Simulation summary

formula; symmetry; method; result
Ni2TeO6; P312, no. 149; DFT-PBE; "maximum magnetic moment on an individual atom 1.45 μ_B; μ_0M_s 0.00 T; energy change from FM to the most stable non-FM ordering -29 meV per magnetic atom"
Li4HF5; P-6m2, no. 187; DFT-PBE; total magnetic moment per atom 0.0 μ_B/atom
Be2Mn5CN; Pmm2, no. 25; r2SCAN+rVV10; "density 5.17 g cm⁻³; cohesion energy 4.31 eV atom⁻¹; density of states at the Fermi level 0.34 per eV per atom"
Cs2RbI3; P63/mcm; HSEsol; "theoretical direct band gap 4.79 eV; density 3.79 g cm⁻³"
Cs2As3; Fmmm, no. 69; DFT-r2SCAN; total magnetic moment per atom 0.0 μ_B/atom
TlLiAs2O6; P-3, no. 147; r2SCAN+rVV10; compression modulus 55 GPa
Rh2NaH7; I4/mmm, no. 139; DFT-r2SCAN; "density 4.57 g cm⁻³; decomposition energy ΔE_d (compound minus competing phases) 131 meV/atom; cohesion energy 2.88 eV atom⁻¹; density of states at the Fermi level 0.03 per eV per atom"
PbAg2Ca2; Immm, no. 71; DFT-r2SCAN; "density 6.50 g cm⁻³; decomposition energy ΔE_d (compound minus competing phases) 33 meV/atom; cohesion energy 2.96 eV atom⁻¹; density of states at the Fermi level 0.26 per eV per atom"